Calculated properties

formula & case & theory & remark & result \\
\hline
wurtzite AlN with O on 6.25% of the anion sites and compensating vacancies on 2.08% of the cation sites & (0001) film at +3% biaxial strain, Al47N45O3 cell, single domain & r2SCAN+rVV10 & not checked against measurements & piezoelectric coefficient e33 2.14 C m⁻²; piezoelectric coefficient e31 -0.54 C m⁻²; piezoelectric coefficient e15 -0.13 C m⁻²; effective piezoelectric stress coefficient e31,f of a clamped film -1.35 C m⁻² \\
polar orthorhombic (Pca21) ZrO2 with Sc on 6.25% of the cation sites and compensating vacancies on 1.56% of the O sites & (001) film at +1% biaxial strain, one quasi-random Zr30Sc2O63 cell, single domain, axis 1 the long one and 3 along the polarization as counted from fluorite & r2SCAN & not checked against measurements & piezoelectric coefficient e33 -1.60 C m⁻²; piezoelectric coefficient e31 -2.29 C m⁻²; piezoelectric coefficient e32 -1.84 C m⁻²; piezoelectric coefficient e15 -0.40 C m⁻²; piezoelectric coefficient e24 0.63 C m⁻² \\
wurtzite Al0.75Sc0.25N co-doped with Ti on 8.33% of cation sites and C on 8.33% of anion sites & σ = 0, monodomain, single SQS configuration, Al32Sc12Ti4C4N44 & r2SCAN & not checked against measurements & piezoelectric coefficient e33 2.51 C m⁻²; piezoelectric coefficient e31 -0.68 C m⁻²; piezoelectric coefficient e15 -0.19 C m⁻²; effective piezoelectric stress coefficient e31,f of a clamped film -2.14 C m⁻² \\
calcium- and hafnium-codoped wurtzite AlN, with 8.33% and 8.33% of cation sites occupied, respectively & (0001) film, +2% biaxial strain, one Al40Ca4Hf4N48 SQS, single-domain & LDA & not checked against measurements & piezoelectric coefficient e33 2.49 C m⁻²; piezoelectric coefficient e31 -0.64 C m⁻²; piezoelectric coefficient e15 -0.24 C m⁻²; effective piezoelectric stress coefficient e31,f of a clamped film -1.96 C m⁻² \\
lanthanum-doped wurtzite Al0.83Sc0.17N (2.08% of cation sites) & σ = 0, monodomain, single SQS configuration, Al39Sc8LaN48 & r2SCAN+rVV10 & not checked against measurements & piezoelectric coefficient e33 1.96 C m⁻²; piezoelectric coefficient e31 -0.66 C m⁻²; piezoelectric coefficient e15 -0.36 C m⁻²; effective piezoelectric stress coefficient e31,f of a clamped film -1.53 C m⁻² \\
Sr-substituted polar orthorhombic Hf0.5Zr0.5O2 with Sr on 3.12% of cation sites and 1.56% of the O sites vacant to compensate it & Zr16Hf15SrO63 SQS (one configuration), (111) film, in-plane strain +2% biaxial, single domain, long axis labelled 1, polarization axis labelled 3 with its sense taken from the fluorite parent & LDA & not checked against measurements & piezoelectric coefficient e33 -1.35 C m⁻²; piezoelectric coefficient e31 -1.30 C m⁻²; piezoelectric coefficient e32 -1.64 C m⁻²; piezoelectric coefficient e15 -0.22 C m⁻²; piezoelectric coefficient e24 0.74 C m⁻² \\
scandium-doped wurtzite GaN (33.3% of cation sites) & (0001) film, +3% biaxial strain, one Ga32Sc16N48 SQS, single-domain & r2SCAN+rVV10 & not checked against measurements & piezoelectric coefficient e33 2.82 C m⁻²; piezoelectric coefficient e31 -0.40 C m⁻²; piezoelectric coefficient e15 -0.10 C m⁻²; effective piezoelectric stress coefficient e31,f of a clamped film -2.26 C m⁻² \\
polar orthorhombic (Pca21) Hf0.5Zr0.5O2 with Ti on 6.25% of the cation sites & (111) film at 0% biaxial strain, one quasi-random Hf15Zr15Ti2O64 cell, single domain, axis 1 the long one and 3 along the polarization as counted from fluorite & LDA & not checked against measurements & piezoelectric coefficient e33 -1.72 C m⁻²; piezoelectric coefficient e31 -1.61 C m⁻²; piezoelectric coefficient e32 -1.72 C m⁻²; piezoelectric coefficient e15 -0.28 C m⁻²; piezoelectric coefficient e24 0.79 C m⁻² \\